DFT results

| Compound | Symmetry | Case | Method | Heat of solution of Li on Al's site [eV] | Heat of solution of Li on Al's site at saturation [eV] | Change of volume by one atom of Li on Al's site [Å³] |
|---|---|---|---|---|---|---|
| Ni3Sn-type La3Al | P63/mmc, No. 194 | lithium dissolved at low concentration | DFT-r2SCAN | 0.47 | 0.47 | 4.6 |